| compound | symmetry | system | method | relative DMFT spectral weight of the magnetic ions at the poorer gap edge (taken as 0 for no gap or a gap set by a wide band) [%] |
|---|---|---|---|---|
| Tc2CuIn8 | P4/mmm | double counting: fixed, kelvin: 600 | r²SCAN+DMFT at 600 K with a fixed double counting | 0.00 |